MACE-MPA-0 (machine-learned potential) run on rhombohedral AlCr₃ZnMnSe₈ (R3m) finished: transverse speed of sound in a polycrystal = 2.264 km/s, elastic Debye temperature = 271.4 K
DFT (LDA) run on NbNi2 (Cmcm) finished: density of states within about 0.2 eV of the Fermi level = 0.717 states/eV per atom
optB86b-vdW run on monoclinic TlNa₂As(010) surface (P2₁/m), 11.3 Å film finished: ionization energy = 3.57 eV
DFT (PBEsol) run on hexagonal CrMo₂WN₄(11-20) surface (P-6m2), 4.2 Å film finished: work function = 4.20 eV
DFT (r2SCAN) run on orthorhombic VTi₃(001) surface (Cmcm), 8.5 Å film finished: work function = 4.21 eV
DFT (r2SCAN) run on rhombohedral Co₃Fe₄(0001) surface (R-3m), 17.0 Å film finished: magnetic moment = 2.43 μB per atom
r²SCAN+D3(BJ) run on monoclinic ordered BiSbS₁.₅Te₁.₅ (Pm), 2D sheet, 1 layer finished: electron affinity = 4.51 eV
PET-OMAD-S (machine-learned potential) run on monoclinic ordered Cd₀.₈Hg₀.₂S₀.₄Te₀.₂Se₀.₄ (Cm) finished: bulk modulus = 51 GPa
BEEF-vdW run on orthorhombic Bi₂OS₂ (Ibam), Sb on the Bi site, 1 in 12 (remark: doubtful: it includes the strain energy of another functional's geometry) finished: substitution energy = 0.06 eV
r²SCAN+SOC run on cubic HfSb (P2₁3), Nb on the Hf site, 1 in 16 (remark: doubtful: it includes the strain energy of another functional's geometry) finished: substitution energy = 0.71 eV
DFT (r2SCAN) run on tetragonal AlInPd₂Ba (P4/nmm) (remark: doubtful) finished: density of states within about 0.2 eV of the Fermi level = 0.578 states/eV per atom
hybrid DFT (HSE06) run on triclinic RuLaBa₂O₆ (P-1), Sc on the Ba site, 1 in 6 (remark: not the ground state; doubtful: it includes the strain energy of another functional's geometry) finished: substitution energy = -0.10 eV
optB88-vdW run on Hf2AgZn2 (P4/mbm), (100) surface, 10.0 Å film finished: density of states within about 0.2 eV of the Fermi level = 0.880 states/eV per atom
DFT (PBEsol) run on trigonal NaKPH(11-20) surface (P3m1), 12.4 Å film finished: electron affinity = 1.85 eV
BEEF-vdW run on Ca2Ru4B2Sn3Si (I4mm) (remark: doubtful: it includes the strain energy of another functional's geometry) finished: formation energy = -0.33 eV per atom
hybrid DFT (HSE06) run on orthorhombic IrMoTi₃(001) surface (Cmcm), 4.4 Å film (remark: doubtful: it includes the strain energy of another functional's geometry) finished: surface energy = 2.35 J/m²